Computed values

| Formula | Space group | System | Functional | Remark | E_vac − E_CBM [eV] | experiment |
|---|---|---|---|---|---|---|
| α-aluminum(III) oxide | - | (0001) surface plane, 4.4 Å film | PBE | - | 2.22 | Al2O3 (phase not stated): electron affinity 1.92 eV |
| 1T-stannic selenide | - | 2D form, 3 layers | r2SCAN+rVV10 | - | 5.33 | SnSe2 (P-3m1): electron affinity 5.18 eV (n-type) |
| ordered HfS0.5Se1.5 | #6 | 2D form, 3 layers | rev-vdW-DF2 | doubtful | 5.36 | - |
| barium silver titanium sulfide BaAg2TiS4 | #23 | (010) surface plane, 10.5 Å film | LDA | - | 4.95 | - |
| ordered ZnSe0.5Te0.5 | #160 | (11-20) surface plane, 8.3 Å film | r2SCAN | - | 3.47 | - |
| ordered Zn0.5Cd0.5Se | #160 | (11-20) surface plane, 6.2 Å film | PBEsol | - | 4.01 | - |
| ordered GaP0.5As0.25Sb0.25 | #8 | (010) surface plane, 6.0 Å film | HSE06@PBE | - | 4.68 | - |
| gallium orthoniobate | #12 | (100) surface plane, 17.9 Å film | HSE06@PBE | - | 3.57 | - |
| wurtzite zinc monoxide | - | (10-10) surface plane, 8.4 Å film | PBEsol | - | 4.87 | electron affinity 4.6 eV (single crystal, (10-10) face, sputtered and annealed, extrapolated to time zero after annealing, ARUPS) |
| AlBN2 | P3m1 | (11-20) surface, 5.7 Å film | PBE | - | 2.86 | - |
| 4H-stannic sulfide | - | 2D form, 3 layers | HSE06@PBE | - | 5.09 | SnS2 (P-3m1): electron affinity 4.24 eV |
| ordered In0.5Al0.5P0.5Sb0.5 | #156 | (11-20) surface plane, 6.4 Å film | PBE | - | 4.59 | - |
| ordered Mo0.25W0.75PBr | - | 2D form | PW91 | doubtful | 3.02 | - |
| scandium aluminum nitride Sc2AlN3 | #164 | (10-10) surface plane, 8.0 Å film | vdW-DF | - | 2.93 | - |
| cadmium zinc telluride Cd2ZnTe3 | #119 | (100) surface plane, 4.5 Å film | revPBE+D3(BJ) | - | 2.80 | - |
| ordered Hf0.5Zr0.5S2 | #12 | 2D form, 1 layer | rev-vdW-DF2 | - | 5.54 | - |